DFT results

- MoOI* → MoI* + O* on Mo(110): rev-vdW-DF2 Mo-O distance in the transition state (breaking bond) 2.80 Å, magnitude of the transition state's imaginary frequency (rigid slab) 29 cm-1, net Bader charge on the adsorbate in the transition state -1.32 e, zero-point correction to the forward barrier -0.01 eV